Calculated properties

DFT-r2SCAN gives a two-dimensional crystal of titanium trifluoride (TiF3) (+1% biaxial strain in its plane) a maximum local spin moment of 0.910 μB, a total energy per atom referenced to zero strain of 0.414 meV per atom and a mean in-plane stress (σxx + σyy)/2 (negative in compression) of 0.599 N/m.